DFT results

With r2SCAN, we obtain for Li2RuO3 (space group Immm) a lattice parameter along the a axis of 2.901 Å, a b-axis lattice constant of 3.968 Å, a c-axis lattice parameter of 9.039 Å, a density of 5.201 g/cc and a mean nearest-neighbor separation of 1.989 Å.